{"compound": "(112)-oriented ZnAg2SiTe4 surface", "space_group": "I-4", "system": "outermost layer Te, subsurface 2 Te and, on the other side, outermost layer Te, subsurface Ag2ZnSi", "method": "r2SCAN+rVV10", "mean specific surface energy [J m-2]": 0.53, "average isotropic surface stress (positive = tensile) [N/m]": -0.1}
{"compound": "Cu3NbTe3Se", "space_group": "R3m", "system": "(0001) surface, ending in Nb over Te3Se and, on the other side, ending in 3 Cu over Te3Se", "method": "r2SCAN+rVV10", "mean specific surface energy [J m-2]": 0.77, "average isotropic surface stress (positive = tensile) [N/m]": 0.2}
{"compound": "(01-12)-oriented AlZn3Nb2 surface", "space_group": "R-3m", "system": "outermost layer a half layer of Nb, subsurface 2 Zn and, on the other side, outermost layer a half layer of Nb, subsurface ZnAl", "method": "DFT (r2SCAN)", "mean specific surface energy [J m-2]": 2.19, "average isotropic surface stress (positive = tensile) [N/m]": 1.5}
{"compound": "Ti3GaC", "space_group": "Cmcm", "system": "(021) surface, ending in half a plane of Ti over Ti and, on the other side, ending in Ga over half a plane of Ti and C", "method": "DFT (r2SCAN)", "mean specific surface energy [J m-2]": 2.45, "average isotropic surface stress (positive = tensile) [N/m]": 1.3}
{"compound": "(210)-oriented Hg3MgTe4 surface", "space_group": "P-43m", "system": "outermost layer a half layer of Hg, subsurface a half layer of Te, Mg (out of MgHg) and 2 Te and, on the other side, outermost layer Hg (out of MgHg), subsurface a half layer of Te, a half layer of Hg and 2 Te", "method": "r2SCAN+rVV10", "mean specific surface energy [J m-2]": 0.29, "average isotropic surface stress (positive = tensile) [N/m]": 0.3}
{"compound": "(011)-oriented Y3SiTe2 surface", "space_group": "Immm", "system": "outermost layer a half layer of Te, subsurface Y", "method": "r2SCAN+rVV10", "mean specific surface energy [J m-2]": 1.04, "average isotropic surface stress (positive = tensile) [N/m]": 0.7}
{"compound": "(001)-oriented Mn4CoO8 surface", "space_group": "C2/m", "system": "outermost layer 4 O, subsurface CoMn3 and, on the other side, outermost layer Mn, subsurface 4 O", "method": "DFT (r2SCAN)", "mean specific surface energy [J m-2]": 0.89, "average isotropic surface stress (positive = tensile) [N/m]": 0.7}
{"compound": "CuSi64", "space_group": "R-3m", "system": "(11-20) surface, ending in 16 Si over 16 Si and CuSi16 and, on the other side, ending in 16 Si over CuSi16", "method": "DFT (r2SCAN)", "mean specific surface energy [J m-2]": 1.65, "average isotropic surface stress (positive = tensile) [N/m]": 0.2}